Simulation summary

Q: What does HSE06 give for a near-interfacial C atom occupying one Si site in a stack of SiO$_{2}$ on the polar planes of 4H-SiC (0.8 Å into the 4H-SiC from interface 1, the Si face, (0001), of 4H-SiC against SiO2, at a site bonded to 3 C + 1 O) (remark: one site in one model; a metastable level; this method missed its lab check; includes rebonding)?
A: The vertical level above valence band of 4H-SiC (charge -1 to 0) is 1.19 eV, the relaxation energy after the vertical transition (charge -1 to 0) is 1.81 eV and the mass-weighted displacement ΔQ between the charge states (0/-1) is 10.7 amu^½ Å.